Calculated properties

1. (H3O)2Sr(SO4)2 (R-3): r²SCAN+rVV10 average volume per atom 10 Å3/atom
2. S3O5F6 (P1): r²SCAN+D4 density ρ 2.36 g/cm^3, formation energy ΔE_cp relative to the most competing phases 70 meV/atom
3. orthorhombic SrThSnTe4 (I212121): r²SCAN+rVV10 magnetization M 0.0 μB per atom
4. rhombohedral AgFe3O6 (R3): r²SCAN+U magnetization M 0.3 μB per atom
5. hexagonal Sr4Zn3Ga5 (P-6m2): DFT-r2SCAN density ρ 4.88 g/cm^3, cohesive energy per atom 2.60 eV/atom
6. layered LiVO2 (R-3m): r²SCAN+U density ρ 4.17 g/cm^3, formation energy ΔE_cp relative to the most competing phases -46 meV/atom [measured: density = 4.4 g/cm³]
7. tetragonal LiMoF5 (P4/n): DFT-r2SCAN density ρ 3.47 g/cm^3, formation energy ΔE_cp relative to the most competing phases -1 meV/atom, cohesive energy per atom 4.51 eV/atom
8. Ca2CoRuO6 (R-3): r²SCAN+rVV10 magnetization M 0.3 μB per atom
9. rhombohedral Cs2RbAu3As2 (R-3m): DFT-r2SCAN average volume per atom 33 Å3/atom
10. tetragonal Tc2Si (I4/mmm): DFT-r2SCAN magnetization M 0.0 μB per atom
11. triclinic AuMo3SeI5 (P-1), NSP calculation: DFT-r2SCAN calculated smallest direct gap 1.71 eV
12. KCaAs (P4/nmm): DFT-HSE06 calculated smallest direct gap 2.21 eV, density ρ 2.54 g/cm^3, formation energy ΔE_cp relative to the most competing phases -81 meV/atom